Calculated properties

Crystal	Case	Method	Remark	Binding energy (positive if bound) relative to interstitial H 4.3 Å into the amorphous Si4O5N2 (Fermi level at the VBM of Si) [eV]	Binding energy (positive if bound) relative to interstitial H 4.3 Å into the amorphous Si4O5N2 (Fermi level at mid-gap of Si) [eV]	Binding energy (positive if bound) relative to interstitial H 4.3 Å into the amorphous Si4O5N2 (Fermi level at the CBM of Si) [eV]
an N dangling bond (backed by two Si) with added H near the interface of Si4O5N2 on Si(001)	4.5 Å into the amorphous Si4O5N2 from interface 2	r2SCAN meta-GGA	one site in one model; a lower structure may be missing; not checked against measurements	3.05	2.85	2.09